Within DFT-r2SCAN, tetragonal Ag8Al (No. 139) (+1.5% biaxial strain in the (110) plane) is found to have a lowest optical-branch frequency at the BZ center (negative for an imaginary mode) of 73.30 cm^-1.
Within DFT-HSE06, monoclinic Hg2MgZn3S4Se2 (No. 6) is found to have an atomic volume of 23.4 Å3/atom.